Calculations on NaBiS2 in P-6m2 with PET-OMAD-S (machine-learned potential) yield an energy of formation of -0.44 eV per atom.

With LDA, we obtain for ScAlN2 in I41/amd an energy of formation of -2.09 eV per atom.

Calculations on HfZrWC in P-6m2 with vdW-DF2 (remark: doubtful: it includes the strain energy of another functional's geometry) yield an energy of formation of -0.17 eV per atom.

Calculations on orthorhombic WAg in Cmme with PBEsol yield an energy of formation of 0.32 eV per atom.

With r2SCAN, we obtain for orthorhombic AgSe$_{2}$NbO$_{7}$ in Cmcm (remark: doubtful: it includes the strain energy of another functional's geometry) an energy of formation of -1.39 eV per atom.

With PBE, we obtain for CdMg3O4 in Cm (remark: doubtful: it includes the strain energy of another functional's geometry) an energy of formation of -2.13 eV per atom.

Calculations on KRbPb2O3 in R-3m with LDA yield an energy of formation of -1.45 eV per atom.

Calculations on hexagonal Ge$_{5}$Si in P-62m with LDA yield an energy of formation of 0.02 eV per atom.

With LDA, we obtain for trigonal WSnTe$_{4}$ in P3m1 (remark: doubtful: it includes the strain energy of another functional's geometry) an energy of formation of 0.16 eV per atom.

With PBE, we obtain for TiPt7Si5Ge3 in Pm (remark: doubtful: it includes the strain energy of another functional's geometry) an energy of formation of -0.54 eV per atom.

With PBEsol, we obtain for trigonal ZrMoCN in P3m1 an energy of formation of -0.55 eV per atom.

With PBE+U, we obtain for K2Co3PdO6 in C2/m an energy of formation of -1.31 eV per atom.